First-principles data

Ag2Ni3Sn2 (C2/m)
functional: PET-OMat-S (machine-learned potential)
softest optical mode frequency at q = 0 (negative if unstable): 47.38 cm-1

FeNbO4 (Cmmm)
functional: PBEsol
remark: not the ground state
softest optical mode frequency at q = 0 (negative if unstable): 69.25 cm-1

Al5As4Sb (R3m)
functional: PET-OMAD-S (machine-learned potential)
softest optical mode frequency at q = 0 (negative if unstable): 41.85 cm-1

CN4Zr5 (I4/mmm)
functional: SevenNet-l3i5 (machine-learned potential)
softest optical mode frequency at q = 0 (negative if unstable): 99.63 cm-1

HfN3Zr2 (Immm)
functional: PET-OMat-S (machine-learned potential)
softest optical mode frequency at q = 0 (negative if unstable): 123.7 cm-1

Co2FeP2W (Pmn2_1)
functional: MACE-MPA-0 (machine-learned potential)
softest optical mode frequency at q = 0 (negative if unstable): 89.66 cm-1

AlGaInP3 (P3m1)
functional: PBEsol
softest optical mode frequency at q = 0 (negative if unstable): 57.77 cm-1

GeSb2Se4 (R3m)
functional: LDA
softest optical mode frequency at q = 0 (negative if unstable): 49.46 cm-1

Ti2ZrCN2 (I4/mmm)
functional: PET-OMAD-S (machine-learned potential)
softest optical mode frequency at q = 0 (negative if unstable): 199.2 cm-1

MoTe4W (Pmma)
functional: rev-vdW-DF2
softest optical mode frequency at q = 0 (negative if unstable): 23.80 cm-1

CdHgNaSc (P4mm)
functional: PBEsol
softest optical mode frequency at q = 0 (negative if unstable): 72.63 cm-1

NbTa2Te6 (Cm)
functional: PET-OMAD-S (machine-learned potential)
softest optical mode frequency at q = 0 (negative if unstable): 53.16 cm-1

Cd2S3Te2Zn3 (R3m)
functional: PET-OMat-S (machine-learned potential)
softest optical mode frequency at q = 0 (negative if unstable): 28.50 cm-1

TiVCo2Si2 (P21/m)
functional: PET-OMat-S (machine-learned potential)
softest optical mode frequency at q = 0 (negative if unstable): 134.8 cm-1

KSbSe2 (P2/c)
functional: PET-MAD-S 1.6 (machine-learned potential)
softest optical mode frequency at q = 0 (negative if unstable): 24.04 cm-1

GaInSSe (R3m)
functional: PBE+D3(BJ)
softest optical mode frequency at q = 0 (negative if unstable): 50.98 cm-1

GeSb2SeTe3 (R3m)
functional: vdW-DF-cx
softest optical mode frequency at q = 0 (negative if unstable): 39.99 cm-1

Al2NP (R3m)
functional: PBEsol
softest optical mode frequency at q = 0 (negative if unstable): 146.9 cm-1

InSbSeTe2 (R3m)
functional: MACE-MPA-0+D3(BJ) (machine-learned potential)
softest optical mode frequency at q = 0 (negative if unstable): 43.84 cm-1

CCdSiTe (R3m)
functional: PET-OMat-S (machine-learned potential)
softest optical mode frequency at q = 0 (negative if unstable): 65.36 cm-1

PbSn4Se5 (I4/mmm)
functional: PET-MAD-S 1.6 (machine-learned potential)
softest optical mode frequency at q = 0 (negative if unstable): -46.46 cm-1

C2NNbZr2 (P-3m1)
functional: PET-OMAD-S (machine-learned potential)
softest optical mode frequency at q = 0 (negative if unstable): 144.3 cm-1

AgAs2NiSr (I-4m2)
functional: PBEsol
softest optical mode frequency at q = 0 (negative if unstable): 35.34 cm-1

Hf6C5 (C2/m)
functional: PBEsol
softest optical mode frequency at q = 0 (negative if unstable): 136.1 cm-1